First-principles data

Calculations on dissociation of adsorbed SiBrI$_2$ into SiI$_2$* and Br* on Si-terminated t-WSi$_2$(112) (tetragonal) with harmonic transition-state theory on rev-vdW-DF2 (remark: this method missed its lab check on barriers; the saddle has no imaginary mode on a rigid slab) yield a log10 of the forward rate constant in s⁻¹ (200 °C) of 11.5, a log10 of the forward rate constant in s⁻¹ (300 °C) of 11.6 and a log10 of the forward rate constant in s⁻¹ (400 °C) of 11.7.
Calculations on a C atom (in C2H4O; bonded to 3 H and C) of reacted MeCHO (inserted into a surface Si-O bond) on amorphous SiO$_2$ with a surface OH density of 4.1 nm⁻² (at a coverage of 0.69/nm²) with PBEsol ΔSCF on r²SCAN+rVV10 geometries (remark: not checked against measurements; one small patch, and a learned potential made the glass; the surface is metastable, as it has a lower form; other products may be lower) yield a core-level C 1s binding-energy shift (relative to C bonded to 3 H and C in gaseous MeCHO) of -1.05 eV.
With rev-vdW-DF2//r²SCAN+rVV10, we obtain for the reaction HfCl4 → HfCl3* + Cl* on clean cobalt (0001) surface (0.84 nm² supercell) (remark: r2SCAN+rVV10 missed its lab check on barriers) an activation barrier (from the adsorbed state) of 0.12 eV and a transition-state energy (relative to the separated reactants) of -1.74 eV.
With r²SCAN+rVV10, we obtain for a surface N atom (bonded to 5 Ti, and to Si of the adsorbate; level with the adsorbate-free surface's top heavy atom; one of 2 alike) beside reacted trisilylamine (rearranged) on bare TiN(100) (coverage 0.86 per nm²) (remark: other products may be lower) a shortest bond length N-Ti of 2.11 Å, a longest bond length N-Ti of 2.22 Å and a bond length N-Si (to the adsorbate) of 1.89 Å.
With optB88-vdW//rev-vdW-DF2, we obtain for dissociation of adsorbed SiClI$_3$ into SiI$_3$* and Cl* on Si-terminated NbSi$_2$(10$\bar{1}$2) (remark: the same calculation in rev-vdW-DF2 missed its lab check; the path may rise further; only an estimate, as no saddle converged) an activation barrier from the adsorbed reactant of 0.16 eV and an energy of the transition state relative to the gas-phase reactant of -0.74 eV.
Calculations on an In atom (neighbours O at 2.05, 2.09, 2.16, 2.32 and 2.39 Å; nearest metal Zn at 2.77 Å; 2.05 Å from the defect) at an O vacancy (charge +1; the missing O was bonded to 3 In and 1 Zn; nearest metals Zn at 1.9 Å, In at 2.1 Å, In at 2.6 Å, In at 2.6 Å and In at 3.2 Å) in amorphous In-Ga-Zn-O (In:Ga:Zn = 2:1:3) with LAK on r²SCAN geometries (remark: a learned potential made the glass; it may ionize in a larger cell; this form is never the stable one in HSE06) yield a net s spin on the atom (in its PAW sphere) of 0.043 electrons, a net p spin on the atom (in its PAW sphere) of 0.072 electrons and a net d spin on the atom (in its PAW sphere) of 0.014 electrons.
With RPBE//r²SCAN+rVV10, we obtain for the reaction BuNH2 → C4H10N* + H* (by C-H scission; BuNH2 = butylamine) on clean tungsten (110) surface (1.13 nm² supercell) (remark: r2SCAN+rVV10 missed its lab check on barriers) an activation barrier (from the adsorbed state) of 0.87 eV and a transition-state energy (relative to the separated reactants) of 0.40 eV.
With DFT-HSE06, we obtain for O_i in amorphous InGaZnO$_4$ generated with a cooling rate of 270 K/ps (at a site where it rests at charge 0 as a peroxide ion, with O bonded to Ga at 2.10 Å, In at 2.19 Å, Ga at 2.28 Å, and O bonded to In at 2.22 Å, In at 2.24 Å, Fermi level at the conduction band minimum, against ½O2) (remark: a learned potential made the glass; not checked against measurements, and a related check on crystals missed; one site in one model) a formation energy (charge 0) of 1.01 eV.